DFT results

C6H4F2O (space group P2_12_12_1); r2SCAN + spin-orbit coupling; valence-band spin splitting 0.00 meV; spin-splitting energy ΔE (CB) 0.00 meV
Cs3Pm2ErTe6 (space group C2/m); r2SCAN+rVV10 (remark: 4f levels left out); energy above the convex hull 2 meV atom⁻¹; density ρ 5.65 g cm⁻³; SOC-corrected formation energy -1.655 eV per atom
Cs2WBr4F2 (space group C2/m); HSE06; theoretical lowest direct bandgap 1.82 eV
α-Mg3Sb2; r2SCAN+rVV10; per-atom electron population of the occupied Sb(5s) states 1.8; antimony 5s band centre (filled states only, valence band top at zero) -9.41 eV; per-atom electron population of the occupied Sb(5p) states 4.9; antimony 5p band centre (filled states only, valence band top at zero) -2.48 eV
LiIrS2O8 (space group C2/m); r2SCAN; hole effective mass along the b axis 1.3 m_0
Ti2P (space group I4/mmm); r2SCAN; formation enthalpy -1.1 eV per atom
C12H8ClN3OS (space group P-1); r2SCAN+rVV10 shifted to the HSE06 gap; n(589 nm) at 28° from c 1.69; refractive index at 589 nm in a direction 52° from the a axis 1.98; real part of the refractive index at 589 nm with the electric field 25° off the b axis 2.05
NiZn3 (space group P63/mmc); r2SCAN; formation enthalpy -0.2 eV per atom